DFT results

initially bare amorphous HfO2, after replacing 2.5 O per nm² by S, 1.20 nm² cell by r2SCAN+rVV10 (remark: a rebuilt layer, which a real surface needn't reach; from a provisional projection; one patch of a glass that a learned potential made) -> ICOHP_avg,before of retained Hf–O back bonds for surface Hf that ends up bonded to 1 added S -4.59 eV, mean ICOHP per intact Hf–O back bond in the modified surface, surface Hf carrying 1 added S -5.11 eV
low quartz (silicon dioxide), silicon vacancy, charge -4, atom: Si with 4 O at 1.54 to 1.67 Å, 3.0 Å from the defect by r2SCAN ΔSCF (remark: such values missed their lab check; an unsure alignment; the frozen core may make Si's shifts 10 to 20% too large) -> Si 2p binding energy shift with respect to the pristine bulk -4.30 eV, initial-state component of the silicon 2p XPS chemical shift, referenced to the defect-free host -4.23 eV